Calculations on CuS2 (copper disulfide) [Pnnm, orthorhombic] with TASK (remark: not checked against measurements) yield a Sharvin conductance per unit area through the (001) plane of 0.579 ×10¹⁵ S/m², a Sharvin conductance per unit area through the (100) plane of 0.715 ×10¹⁵ S/m², a Sharvin conductance per unit area through the (010) plane of 0.492 ×10¹⁵ S/m², a Sharvin conductance per unit area through the (110) plane of 0.664 ×10¹⁵ S/m², a Sharvin conductance per unit area through the (101) plane of 0.612 ×10¹⁵ S/m² and a Sharvin conductance per unit area through the (011) plane of 0.579 ×10¹⁵ S/m².
Calculations on a F_S center in Ge4Se3S [P-1, triclinic] (alloy with an ordered atomic arrangement) with r2SCAN+rVV10 yield a QTAIM charge of the F atom with the defect in the +1 charge state of -0.77 e and a QTAIM charge of the F atom with the defect in the -1 charge state of -0.79 e.
With PBE0-D3(BJ)//ωB97X-D3(BJ), we obtain for H atom loss on electron ionization of gaseous PH(SiH3) leaving a rearranged P(SiH3)⁺ cation and 2 free electrons (remark: not checked against measurements) a thermodynamic threshold energy at 0 K of 11.21 eV.
With r2SCAN ΔSCF on r2SCAN+rVV10 geometries, we obtain for an O atom (in C5MoO5; bonded to C; one of 5 alike) of reacted Mo(CO)6 (split into C5MoO5 (on Ge) and CO (on Ge)) on Ge(100)-p(2×2) (clean, buckled dimers) (surface coverage 0.78 nm⁻²) (remark: not checked against measurements; other products may be lower) an initial-state part of the O 1s shift (relative to O bonded to C in gaseous hexacarbonylmolybdenum) of -0.17 eV.
Calculations on polar Pca2₁ Hf0.5Zr0.5O2 containing La on 6.25% of cation sites together with compensating O-site vacancies on 1.56% of O sites (ε_xx = ε_yy = +1% referred to the polar phase's (001) plane, this phase's own lowest-energy orientation, one SQS realization, Hf15Zr15La2O63) with HSE06 on r2SCAN+rVV10 geometries (remark: not checked against measurements) yield a shift of the highest occupied level from its position in the polar Pca2_1 film, using anion alignment of -0.01 eV and a conduction band minimum relative to that of the polar Pca21 film (aligned at the anions) of 0.05 eV.
With transition-state theory on rev-vdW-DF2//r2SCAN+rVV10, we obtain for the reaction SnCl2(g) + H* → SnHCl2* (insertion in a surface bond) at a surface Si atom on H-covered Si(110) (1.25 nm² cell) (remark: not checked against measurements) a log10 of the first-order rate constant in s⁻¹ for barrier crossing from the adsorbed state at 800 °C of 4.8 and a log10 of the first-order rate constant in s⁻¹ for barrier crossing from the adsorbed state at 1000 °C of 6.0.
Calculations on the reaction PtCl2(CO)2* + SiI3* → PtCl(CO)2* + SiClI3* on Si-terminated PtSi(011) (axes b < a < c) with harmonic transition-state theory on optB88-vdW//rev-vdW-DF2 (remark: the same calculation in rev-vdW-DF2 missed its lab check on barriers; a bond is so stretched that an adsorbate may be little more than its pieces; a pose with a barely broken bond is lower; the path may rise further; only an estimate, as no saddle converged) yield a log10 of the reverse reaction rate per site in s⁻¹ at unit coverages and 300 °C of 13.1.
Calculations on the aqueous cleavage of the Si-Si bond of Si(OH)3-SiH3 (a cluster model of silicon) by HF (1 further explicit water, etchant at 1 mol/L, associative path) with ωB97M-V/C-PCM//B3LYP-D4 (remark: this method missed its lab check) yield a ΔG_RC relative to isolated reactants (T = 25 °C) of 19.0 kJ mol⁻¹, a free energy of TS1 with respect to the isolated reactants at 25 °C (Si–F formation with 2 H transfers) of 83.9 kJ mol⁻¹, a ΔG(separated reactants → intermediate adduct) at 25 °C of 17.5 kJ mol⁻¹, a Gibbs energy ΔG of the second TS (silicon–silicon bond cleavage and hydrogen transfer) relative to the separate reactants at 25 °C of 110.2 kJ mol⁻¹ and a Gibbs free energy change from the separated reactants to the product complex at 25 °C of -116.0 kJ mol⁻¹.
With transition-state theory on HSE06-D3(BJ)//r2SCAN+rVV10, we obtain for H2 adsorbed on a full inhibitor layer of aniline (bound by aniline + OH* → C6H6N* + H2O; 2.7 per nm²) on amorphous TiO2 with 4.1 OH per nm² (1.46 nm² cell) (remark: r2SCAN+rVV10 missed its lab check on layers' densities and losses; one patch of a glass that a learned potential made) an activation energy of non-dissociative desorption at 250 °C (Arrhenius) of 0.08 eV, a log10 k_des (k_des in s⁻¹) for desorption of the intact molecule at 150 °C of 12.3, a log10 k_des (k_des in s⁻¹) for desorption of the intact molecule at 250 °C of 12.5, a log10 k_des (k_des in s⁻¹) for desorption of the intact molecule at 350 °C of 12.6 and a log10 k_des (k_des in s⁻¹) for desorption of the intact molecule at 450 °C of 12.6.
With r2SCAN, we obtain for polar orthorhombic (Pca21) Hf0.5Zr0.5O2 with Ga on 18.8% of the cation sites and compensating vacancies on 4.69% of the O sites (stress-free, one quasi-random Hf13Zr13Ga6O61 cell) (remark: not checked against measurements) a bulk modulus (Voigt–Reuss–Hill average) of 168 GPa and a G_H of 79 GPa.
With PBEsol, we obtain for the a fault with a vector of about [0.59 -0.59 0.59], which began as the antiphase boundary on (1 2 1) with displacement vector 1/2[1 -1 1] in CsCl-type RuAl (remark: not checked against measurements; it slid to another displacement vector as it relaxed) an antiphase boundary energy γ_APB of 0.927 J/m^2.
Calculations on the etch step (*O)2SiF2 + HF(g) → (*O)SiF3 + *OH (HF breaking the Si-O back bond; once the site has reacted with 1 HF) on amorphous SiO2 with 1.4 × 10¹⁴ free OH groups/cm² (central Si with r(Si–F) = 1.58, 1.58 Å and r(Si–O) = 1.59, 1.60 Å before reaction, scissile bond 1.60 Å, A_cell = 1.45 nm²) with HSE06-D3(BJ)//r2SCAN+rVV10 with a CCSD(T) cluster correction (remark: not checked against measurements; one patch of a glass that a learned potential made; one site of one small amorphous model; the surface is metastable, as it has a lower form) yield a ΔE_ads prior to reaction (< 0 when bound) of -0.42 eV and a product energy minus the sum of the isolated reactant energies of -0.34 eV.